With DFT-PBEsol, we obtain for Ca₅AsP₇ [Cm] (remark: doubtful) an εs of 17.
Calculations on K2TeBr4I2 [I4/m] with DFT-PBEsol yield an εs of 10.
With DFT-PBEsol, we obtain for SnTiSi₂O₇ [C2] an εs of 37.
With DFT-r2SCAN, we obtain for CdGa₂O₄ [P4̄2m] ((001)-plane biaxial strain: -1.2%) an εs of 8.